Computed values

At the r2SCAN+rVV10 level, the etch step (*O)3Si(OH) + HF(g) + H2O(g) → (*O)3SiF + H2O(g) + H2O(g) (HF replacing OH, with H2O as the proton's relay) on amorphous SiO₂ bearing 2.1 trimethylsiloxy groups and 2.1 OH groups per nm² (scission of the 1.62 Å bond at the Si with starting Si-O bonds of 1.60, 1.61, 1.62 and 1.65 Å, in-plane cell area 1.45 nm²) (remark: one patch of a glass that a learned potential made; one site of one small amorphous model) shows a HOMO level of the slab before the etch step (E_vac = 0) of -7.00 eV, a slab conduction band minimum (CBM) including surface states, relative to vacuum, before reaction of -1.40 eV, a highest occupied orbital energy ε_HOMO of the slab relative to E_vac (post-step, any volatile product removed) of -6.78 eV and a lowest unoccupied energy level of the slab relative to vacuum after the reaction step and removal of any gaseous product of -1.24 eV.
At the r2SCAN+rVV10 level, the reaction N-H* + BMe3 → N-BMe2* + CH4 (first ligand exchange) on β-Si₃N₄(0001) with respective NH₂ and NH surface densities of 6.0 and 6.0 nm⁻² (in-plane supercell area of 1.50 nm²) shows an E_HOMO (slab, vs. vacuum, before reaction) of -4.24 eV, a lowest unoccupied orbital energy of the unreacted slab on the vacuum scale of -0.54 eV and a surface-normal dipole of the simulation cell at the TS minus that of the surface before reaction (positive outwards) of -0.30 e Å.